DFT results

DFT-HSE06 run on Fr3Cs3H2Cl4 [C2/m] finished: calculated E_gap = 3.86 eV